Calculated properties

monoclinic CoCu4Al5 (1 0 0) (C2/m), 15.0 Å slab / HISS (remark: doubtful: it includes the strain energy of another functional's geometry) / surface energy per unit area: 1.7 J/m²
orthorhombic Ti3B4 (0 1 0) (Immm), 4.8 Å slab / PET-OMAD-S (machine-learned potential) / surface energy per unit area: 3.6 J/m²
aragonite CaCO3 (Pnma), (001) surface, 15.9 Å film / MS-PBEl (remark: doubtful: it includes the strain energy of another functional's geometry) / surface energy per unit area: 0.6 J/m²; vs measured: CaCO3 (R-3c): surface energy 0.23 J/m² (single crystal, solid-vapour)
rhombohedral Ba2Pt6GeAs (11-20) (R-3m), 13.4 Å slab / HSE06 (remark: doubtful: it includes the strain energy of another functional's geometry) / surface energy per unit area: 0.8 J/m²
monoclinic Sr3In4Ge2 (0 1 0) (C2/m), 4.6 Å slab / PBEsol / surface energy per unit area: 0.8 J/m²
trigonal Ca2Cu4SiGe (10-10) (P-3m1), 3.5 Å slab / PBEsol / surface energy per unit area: 1.5 J/m²
orthorhombic Au3Sb2 (0 1 0) (Ibam), 11.3 Å slab / HSE06 (remark: doubtful: it includes the strain energy of another functional's geometry) / surface energy per unit area: 0.4 J/m²
monoclinic TaV5C4 (1 0 0) (C2/m), 12.3 Å slab / MACE-MPA-0 (machine-learned potential) / surface energy per unit area: 2.2 J/m²
tetragonal NdCoSb2 (1 0 0) (P4/nmm), 4.3 Å slab / vdW-DF2 (remark: doubtful: it includes the strain energy of another functional's geometry) / surface energy per unit area: 0.3 J/m²
ferruccite (NaBF4) (Cmcm), (1 0 0) facet, 6.8 Å slab / MACE-MPA-0 (machine-learned potential) / surface energy per unit area: 0.2 J/m²
monoclinic PbSnS2 (0 1 0) (C2/m), 16.4 Å slab / r2SCAN+SOC (remark: doubtful: it includes the strain energy of another functional's geometry) / surface energy per unit area: 0.1 J/m²
Sc4C2F (R-3m), (11-20) surface, 8.2 Å film / HSE06 (remark: doubtful: it includes the strain energy of another functional's geometry) / surface energy per unit area: 1.7 J/m²
tetragonal YNbSn (1 0 0) (P4/nmm), 10.4 Å slab / HSE06 (remark: doubtful: it includes the strain energy of another functional's geometry) / surface energy per unit area: 1.5 J/m²
hexagonal BaSi2 (10-11) (P6/mmm), 8.7 Å slab / PBEsol (remark: doubtful: the reference from which the result counts may be unsound) / surface energy per unit area: 0.5 J/m²
rhombohedral MgZn4S3Te2 (11-20) (R3m), 6.0 Å slab / r2SCAN / surface energy per unit area: 0.3 J/m²
tetragonal In5AsSb4 (1 0 0) (I-4), 10.2 Å slab / PBEsol (remark: doubtful: the cells may differ in a second way, such as a distortion that only some of them made, so their differences needn't come from the stated change) / surface energy per unit area: 0.5 J/m²